Simulation summary

Calculations on a C atom (bonded to 3 H and C; one of 6 alike) of intact adsorbed Al(NEt2)3 on α-cristobalite SiO₂ (101) with silanol number α_OH = 4.9 nm⁻² (single silanols) (surface coverage 0.61 nm⁻²) with r2SCAN ΔSCF on r2SCAN+rVV10 geometries (remark: its lab check passed, but had no case like this; at best metastable, as a reacted form is lower) yield a binding energy E_b of the carbon 1s level with respect to the vacuum level of the surface without adsorbates (calibrated to one measured line) of 289.93 eV. Calculations on a C atom (bonded to 2 H, C and Si) of intact adsorbed Si(nPr)(OMe)3 on Ru(0001) slab with an ordered (2×2) overlayer of O adatoms in threefold hcp positions (¼ monolayer) (surface coverage 0.57 nm⁻²) with RPBE ΔSCF on r2SCAN+rVV10 geometries (remark: its lab check passed, but had no case like this) yield a C 1s binding energy (referenced to the Fermi level, calibrated to one measured line) of 284.53 eV. Calculations on a C atom (bonded to 3 H and Si; one of 3 alike) of intact adsorbed SiMe3(OMe) on clean (101) face of TiO₂ in the anatase structure (surface coverage 0.86 nm⁻²) with PBEsol ΔSCF on r2SCAN+rVV10 geometries (remark: its lab check passed, but had no case like this) yield a binding energy E_b of the carbon 1s level with respect to the vacuum level of the surface without adsorbates (calibrated to one measured line) of 290.03 eV. With PBEsol ΔSCF on r2SCAN+rVV10 geometries, we obtain for a C atom (bonded to 3 H and C; one of 8 alike) of intact adsorbed Ta(NtBu)(NEt2)3 on bare Mo(110) surface (surface coverage 0.65 nm⁻²) (remark: its lab check passed, but had no case like this; the hole is probably overscreened in this small cell; a charge-transfer final state, so the main line may lie higher) a C 1s binding energy (referenced to the Fermi level, calibrated to one measured line) of 285.33 eV. Calculations on a C atom (in C9H23HfN3; bonded to H, N and C) of the adsorbed product of the step O-Hf(NEtMe)3* + O → O-Hf(NEtMe)2(NMeCHMe)* + OH (earlier: Hf(NEtMe)4 binds at O-H and loses NEtMe as HNEtMe) on hydroxylated monoclinic HfO2(-111), with 2.3 terminal OH and 2.3 bridging OH per nm² (coverage 0.76 per nm²) with r2SCAN ΔSCF on r2SCAN+rVV10 geometries (remark: its lab check passed, but had no case like this; the product may have lower forms; about the mean of a spin-split line) yield a binding energy E_b of the carbon 1s level with respect to the vacuum level of the surface without adsorbates (calibrated to one measured line) of 289.49 eV. Calculations on a C atom (in C2H6In; bonded to 3 H and In; one of 2 alike) of the adsorbed product of the step O-H* + InMe3 → O-InMe2* + CH4 on hydroxylated hexagonal La2O3(0001), with 10.0 OH per nm² (coverage 0.83 per nm²) with r2SCAN ΔSCF on r2SCAN+rVV10 geometries (remark: its lab check passed, but had no case like this; one of several forms of this termination; the surface is metastable, as it has a lower form; the product may have lower forms; a little less sure, as it converged slowly) yield a binding energy E_b of the carbon 1s level with respect to the vacuum level of the surface without adsorbates (calibrated to one measured line) of 288.00 eV. Calculations on a C atom (in C6H14N; bonded to 3 H and C; one of 4 alike) of the adsorbed product of the step SiH3(NiPr2) → SiH3* + NiPr2* on bare Cu(111) surface (surface coverage 1.14 nm⁻²) with PBEsol ΔSCF on r2SCAN+rVV10 geometries (remark: its lab check passed, but had no case like this; the product may have lower forms) yield a C 1s binding energy (referenced to the Fermi level, calibrated to one measured line) of 284.23 eV. Calculations on a C atom (bonded to H, O and 2 C; one of 4 alike) of intact adsorbed Ti(OiPr)4 on bare (010) surface of NiSi (space group Pnma, b < a and b < c) (surface coverage 0.44 nm⁻²) with PBEsol ΔSCF on r2SCAN+rVV10 geometries (remark: its lab check passed, but had no case like this; the thin slab distorts; the surface is metastable, as it has a lower form; partly dissociated, with a bond stretched by over 18%) yield a C 1s binding energy (referenced to the Fermi level, calibrated to one measured line) of 286.65 eV. Calculations on a C atom (in C2H6N; bonded to 3 H and N; one of 2 alike) of reacted ZrCp(NMe2)3 (split into C9H17N2Zr (on Si and Ti) and C2H6N (on Ti)) on bare C54-TiSi2(001) (coverage 0.64 per nm²) with r2SCAN ΔSCF on r2SCAN+rVV10 geometries (remark: its lab check passed, but had no case like this; the thin slab distorts; the surface is metastable, as it has a lower form; other products may be lower) yield a C 1s binding energy (referenced to the Fermi level, calibrated to one measured line) of 285.40 eV. With HSE06 ΔSCF on r2SCAN+rVV10 geometries, we obtain for a C atom (bonded to 3 H and N; one of 2 alike) of intact adsorbed (3-dimethylaminopropyl)dimethylindium on amorphous InGaZnO₄ with 6.9 OH groups/nm² (surface coverage 0.86 nm⁻²) (remark: its lab check passed, but had no case like this; one small patch, and a learned potential made the glass; the surface is metastable, as it has a lower form; partly dissociated, with a bond stretched by over 18%; a bond of the surface opens) a binding energy E_b of the carbon 1s level with respect to the vacuum level of the surface without adsorbates (calibrated to one measured line) of 290.50 eV. Calculations on a C atom (in C5H7O2; bonded to 3 H and C; one of 2 alike) of reacted acetylacetone (enol) (split into C5H7O2 (on Zn) and H (on O)) on fluorinated wurtzite ZnO(10-10), with 11.9 F per nm² (coverage 0.75 per nm²) with PBEsol ΔSCF on r2SCAN+rVV10 geometries (remark: its lab check passed, but had no case like this; the surface is metastable, as it has a lower form; other products may be lower) yield a binding energy E_b of the carbon 1s level with respect to the vacuum level of the surface without adsorbates (calibrated to one measured line) of 290.77 eV. With PBEsol ΔSCF on r2SCAN+rVV10 geometries, we obtain for a C atom (bonded to H, 2 C and Ru, and to W of the surface) of intact adsorbed Ru(EtCp)2 on bare W(110) surface (surface coverage 0.88 nm⁻²) (remark: its lab check passed, but had no case like this; partly dissociated, with a bond stretched by over 18%) a C 1s binding energy (referenced to the Fermi level, calibrated to one measured line) of 284.41 eV. Calculations on a C atom (in CO; bonded to O, and to Ir of the surface) of the adsorbed product of the step W(CO)6 → W(CO)5* + CO* on bare Ir(111) (coverage 0.98 per nm²) with PBEsol ΔSCF on r2SCAN+rVV10 geometries (remark: its lab check passed, but had no case like this; the product may have lower forms) yield a C 1s binding energy (referenced to the Fermi level, calibrated to one measured line) of 286.14 eV. With PBEsol ΔSCF on r2SCAN+rVV10 geometries, we obtain for a C atom (in C6H18N3Sn; bonded to 3 H and N; one of 6 alike) of reacted Sn(NMe2)4 (split into C6H18N3Sn (on Ge) and C2H6N (on Ge)) on clean Ge(100)-p(2×2) with buckled dimers (surface coverage 0.78 nm⁻²) (remark: its lab check passed, but had no case like this; other products may be lower) a binding energy E_b of the carbon 1s level with respect to the vacuum level of the surface without adsorbates (calibrated to one measured line) of 290.30 eV. With HSE06 ΔSCF on r2SCAN+rVV10 geometries, we obtain for a C atom (bonded to F and 2 C; one of 2 alike) of intact adsorbed hexafluorobutadiene on clean GaAs(110) surface (surface coverage 0.74 nm⁻²) (remark: its lab check passed, but had no case like this; less sure, as electrons probably drifted into a level that the hole pulls down) a binding energy E_b of the carbon 1s level with respect to the vacuum level of the surface without adsorbates (calibrated to one measured line) of 291.98 eV. Calculations on a C atom (in C2H6Ga; bonded to 3 H and Ga; C-Ga 1.94 Å) of reacted GaMe3 (split into C2H6Ga (on O) and CH3 (on Ga)) on pristine β-Ga₂O₃(010) (surface coverage 0.73 nm⁻²) with HSE06 ΔSCF on r2SCAN+rVV10 geometries (remark: its lab check passed, but had no case like this; the surface is metastable, as it has a lower form; other products may be lower) yield a binding energy E_b of the carbon 1s level with respect to the vacuum level of the surface without adsorbates (calibrated to one measured line) of 289.34 eV. Calculations on a C atom (bonded to 2 H, N and C; one of 4 alike) of intact adsorbed Hf(NEtMe)4 on structurally distorted (100)-oriented cubic TaN with a bare surface (surface coverage 0.65 nm⁻²) with r2SCAN ΔSCF on r2SCAN+rVV10 geometries (remark: its lab check passed, but had no case like this; the thin slab distorts; the surface is metastable, as it has a lower form; the slab is probably too thin, so it may be 0.4 eV off; the hole is probably overscreened in this small cell) yield a C 1s binding energy (referenced to the Fermi level, calibrated to one measured line) of 286.62 eV. Calculations on a C atom (bonded to 3 H and Si; one of 3 alike) of intact adsorbed SiMe3Cl on bare 4H-SiC(112̄0) (surface coverage 0.93 nm⁻²) with r2SCAN ΔSCF on r2SCAN+rVV10 geometries (remark: its lab check passed, but had no case like this; at best metastable, as a reacted form is lower) yield a binding energy E_b of the carbon 1s level with respect to the vacuum level of the surface without adsorbates (calibrated to one measured line) of 290.19 eV, a binding energy offset of the carbon 1s photoemission peak from the substrate's own peak of 2.38 eV, a C 1s XPS shift due to initial-state effects, measured from the substrate's own peak of 0.63 eV and a core-hole screening contribution to the C 1s BE shift relative to the substrate signal of 1.75 eV. Calculations on a C atom (bonded to 3 H and C; one of 2 alike) of intact adsorbed acetylacetone (enol) on clean In₀.₅Ga₀.₅As(110) surface (surface coverage 0.69 nm⁻²) with r2SCAN ΔSCF on r2SCAN+rVV10 geometries (remark: its lab check passed, but had no case like this; the alloy is an ordered stand-in; less sure, as electrons probably drifted into a level that the hole pulls down) yield a binding energy E_b of the carbon 1s level with respect to the vacuum level of the surface without adsorbates (calibrated to one measured line) of 290.36 eV. Calculations on a C atom (in C2H5Ga; bonded to 3 H and C) of reacted GaEt3 (split into C2H5Ga (on Pt) and 2 × C2H5 (on Pt)) on bare Pt(111) surface (surface coverage 0.94 nm⁻²) with r2SCAN ΔSCF on r2SCAN+rVV10 geometries (remark: its lab check passed, but had no case like this; other products may be lower; a charge-transfer final state, so the main line may lie higher) yield a C 1s binding energy (referenced to the Fermi level, calibrated to one measured line) of 284.48 eV. With r2SCAN ΔSCF on r2SCAN+rVV10 geometries, we obtain for a C atom (bonded to 2 O and C) of intact adsorbed EtCOOH on bare Co(0001) (coverage 1.19 per nm²) (remark: its lab check passed, but had no case like this) a C 1s binding energy (referenced to the Fermi level, calibrated to one measured line) of 287.40 eV. Calculations on a C atom (in C9H21O3Ti; bonded to H, O and 2 C; one of 3 alike) of the adsorbed product of the step O-H* + Ti(OiPr)4 → O-Ti(OiPr)3* + iPrOH on monoclinic ZrO₂(001) hydroxylated to 7.5 bridged OH groups/nm² (surface coverage 0.93 nm⁻²) with r2SCAN ΔSCF on r2SCAN+rVV10 geometries (remark: its lab check passed, but had no case like this; the product may have lower forms) yield a binding energy E_b of the carbon 1s level with respect to the vacuum level of the surface without adsorbates (calibrated to one measured line) of 291.35 eV. With HSE06 ΔSCF on r2SCAN+rVV10 geometries, we obtain for a C atom (in CH3; bonded to 3 H, and to Si of the surface) of reacted AlMe3 (split into C2H6AlCl (with Cl from the slab, on Cl) and CH3 (on Si)) on chlorine-passivated Si₀.₅Ge₀.₅(100)-2×1 surface (one Cl on each dimer atom) (surface coverage 0.82 nm⁻²) (remark: its lab check passed, but had no case like this; one random arrangement of the alloy; other products may be lower) a binding energy E_b of the carbon 1s level with respect to the vacuum level of the surface without adsorbates (calibrated to one measured line) of 289.23 eV. Calculations on a C atom (in a molecule with no bond to the surface; bonded to 2 H, N and C; one of 4 alike) of intact adsorbed SiH2(NEt2)2 on hydroxylated α-Al2O3(0001), with 15.3 bridging OH per nm² (coverage 0.73 per nm²) with PBEsol ΔSCF on r2SCAN+rVV10 geometries (remark: its lab check passed, but had no case like this) yield a binding energy E_b of the carbon 1s level with respect to the vacuum level of the surface without adsorbates (calibrated to one measured line) of 290.06 eV.